First-principles data

Crystal  Case  Theory  Remark  ΔE_ads (negative means binding) [eV]
AlMe3 adsorbed on bare bixbyite In2O3(111)  undissociated, 0.56 molecules/nm²  RPA+rSE@PBEsol//r2SCAN+rVV10  not checked against measurements; counts from the monomer, though the vapour can be largely dimers; at best metastable, as a reacted form is lower in r2SCAN+rVV10  -2.20